Calculated properties

Q: What does HSE06 with spin–orbit coupling give for the Al0.0625In0.9375As/Al0.75In0.25Sb interface, coherently strained to (110)-oriented Al0.75In0.25Sb (remark: a layer has next to no gap)?
A: The CBO (second layer relative to the first layer) is 1.64 eV, the VBO (first layer relative to the second layer) is -0.211 eV, the theoretical E$_{g}$(first layer) is -0.0173 eV and the theoretical E$_{g}$(second layer) is 1.41 eV.

Task: estimate the r2SCAN+rVV10 with HSE06 band edges result for Fm-3m NaCl(110) on I4/mmm Dy2O2Te(103) (remark: 4f levels left out).
Answer: VBO (film relative to the substrate) -4.43 eV and CBO (film relative to the substrate) 0.583 eV

Q: What does r2SCAN+rVV10 give for HfSe$_{2}$(0001) on TeO$_{2}$(101), fit 2?
A: The interfacial work of separation is 0.241 J/m2, the shortest distance across the interface is 3.23 Å and the interface dipole (ID) is -0.121 eV.

Q: What does r2SCAN+rVV10 with HSE06 band edges give for SrCl$_{2}$(111) on Mg$_{4}$Nb$_{2}$O$_{9}$(0001)?
A: The VBO (film relative to the substrate) is 1.23 eV and the CBO (film relative to the substrate) is 2.64 eV.

Task: estimate the r2SCAN+rVV10 result for RuO$_{2}$(110) on WP$_{2}$(010).
Answer: interfacial work of separation 1.83 J/m2, shortest distance across the interface 1.57 Å and ΔΦ (film relative to the substrate) 0.499 eV

Q: What does r2SCAN+rVV10 give for WC(10$\bar{1}$0) on BaPd(010)?
A: The interfacial work of separation is 1.68 J/m2, the shortest distance across the interface is 2.68 Å and the ΔΦ (film relative to the substrate) is 3.40 eV.

Q: What does r2SCAN+rVV10 with HSE06 band edges give for Hf$_{2}$S(0001) on a SrCaSn(001) substrate (remark: this method failed a lab check: a barrier's change between two metals on one substrate)?
A: The Φ$_{Bn}$ is 0.606 eV and the Φ$_{Bp}$ is 0.0129 eV.

Q: What does r2SCAN+rVV10 give for TiSb$_{2}$(110) on AlGaN$_{2}$(100) [wurtzite (11-20)]?
A: The shortest distance across the interface is 2.00 Å and the interface dipole (ID) is 0.832 eV.

Task: estimate the r2SCAN+rVV10 result for BiOI(001) on BaSnO$_{3}$(110), fit 2.
Answer: interfacial work of separation 0.335 J/m2, shortest distance across the interface 3.35 Å and interface dipole (ID) 0.0739 eV

Task: estimate the r2SCAN+rVV10 result for SrF$_{2}$(110) on monoclinic Ga$_{2}$O$_{3}$(100).
Answer: interfacial work of separation 0.727 J/m2, shortest distance across the interface 1.95 Å and interface dipole (ID) -1.56 eV

Task: estimate the r2SCAN+rVV10 result for TiAl$_{3}$(001) on CdO(100) (remark: this method failed a lab check: work of separation).
Answer: interfacial work of separation 2.76 J/m2

Task: estimate the DFT (r2SCAN) result for the (311) surface of Lu2Mo4Ga3C3 [Cmcm].
Answer: specific surface energy 2.02 J/m2

Q: What does HSE06 with spin–orbit coupling give for the GaSb$_{0.6875}$As$_{0.3125}$/Al$_{0.6875}$In$_{0.3125}$As interface, coherently strained to (001)-oriented In$_{0.35}$Ga$_{0.65}$As?
A: The CBO (second layer relative to the first layer) is 0.135 eV, the VBO (first layer relative to the second layer) is 1.04 eV, the theoretical E$_{g}$(first layer) is 0.702 eV and the theoretical E$_{g}$(second layer) is 1.87 eV.

Task: estimate the r2SCAN+rVV10 result for NdSe(100) on AlSb(110).
Answer: shortest distance across the interface 3.17 Å and interface dipole (ID) -2.11 eV

Q: What does r2SCAN+rVV10 with HSE06 band edges give for NaN$_{3}$(01$\bar{1}$2) on LuNbO$_{4}$(010)?
A: The VBO (film relative to the substrate) is 1.39 eV and the CBO (film relative to the substrate) is 1.43 eV.

Task: estimate the r2SCAN+rVV10 with HSE06 band edges result for Th(111) on a CaF$_{2}$(111) substrate (remark: this method failed a lab check: a barrier's change between two metals on one substrate).
Answer: Φ$_{Bn}$ 2.48 eV and Φ$_{Bp}$ 7.01 eV

Q: What does r2SCAN+rVV10 with HSE06 band edges give for PtS$_{2}$(0001) on hexagonal CdS(10$\bar{1}$0)?
A: The VBO (film relative to the substrate) is 0.524 eV and the CBO (film relative to the substrate) is -0.467 eV.

Task: estimate the DD-RSH-CAM with spin-orbit coupling result for ZnGaAlTiN4 [Pc].
Answer: theoretical band gap 4.89 eV

Q: What does r2SCAN+rVV10 give for Pt(111) on CaO(100) (remark: this method failed a lab check: work of separation)?
A: The interfacial work of separation is 1.28 J/m2.

Task: estimate the r2SCAN+rVV10 result for W(110) on WC-ended W2C(110) (ζ-Fe2N structure).
Answer: interfacial work of separation 5.15 J/m2, adhesion energy W$_{ad}$ (capped at twice the metal's surface energy) 5.15 J/m2, contact angle (CA) 71.5 ° and interfacial distance 1.50 Å

Task: estimate the r2SCAN+rVV10 result for P-6m2 WN(10-10) on P63mc AlN(10-10).
Answer: shortest distance across the interface 1.81 Å and interface dipole (ID) 0.688 eV

Q: What does r2SCAN+rVV10 give for monolayer MoS2 on VS2?
A: The unrelaxed work of separation W$_{sep}$ is 0.367 J/m2, the interlayer distance is 3.08 Å, the WF of the contact is 5.67 eV and the vacuum level change (sheet-covered minus bare surface) is -0.114 eV.

Task: estimate the DFT (r2SCAN) result for the Y/InAs(110) metal-semiconductor junction.
Answer: interfacial energy σ -3.99 J/m2

Q: What does r2SCAN+rVV10 with HSE06 band edges give for Pnma CaTiO3(001) on Fd-3m La2Zr2O7(110), fit 2?
A: The VBO (film relative to the substrate) is -0.154 eV and the CBO (film relative to the substrate) is -1.77 eV.